DFT results

- a-GaZnO (Ga:Zn = 5:1), O vacancy with one H 2.3 Å away (charge 0; as H on metal; the missing O was bonded to 3 Ga; the metals nearest to the vacant site are Ga at 1.6 Å, Ga at 1.7 Å, Ga at 1.9 Å, Zn at 3.2 Å and Ga at 3.3 Å): HSE06 (remark: not checked against measurements; a learned potential made the glass) energy above the average of the two neighbouring charge states (positive values indicate a form that is never stable) 0.93 eV